{"compound": "α-cristobalite SiO2(101) slab terminated with Cl at an areal density of 4.9 nm⁻²", "system": "etch step (*O)3SiCl + HF(g) → (*O)3SiF + HCl(g) (HF replacing Cl), 1.63 nm² slab model", "method": "r2SCAN+rVV10", "remark": "this method missed its lab check on barriers", "activation barrier (from the adsorbed state) [eV]": 1.31, "transition-state energy (relative to the separated reactants) [eV]": 1.04, "reverse barrier (from the adsorbed products) [eV]": 1.80, "overall barrier (largest rise from any state to a later one, desorption included) [eV]": 1.31}
{"compound": "otherwise H-covered Si(111)", "system": "reaction SiH4(g) → SiH3* + H* (dissociative adsorption) at two neighbouring top atoms (bare Si and bare Si), 1.15 nm² cell", "method": "r2SCAN+rVV10", "remark": "this method missed its lab check on barriers", "activation barrier (from the adsorbed state) [eV]": 0.17, "transition-state energy (relative to the separated reactants) [eV]": -0.03, "reverse barrier [eV]": 2.47, "overall barrier (largest rise from any state to a later one) [eV]": 0.17}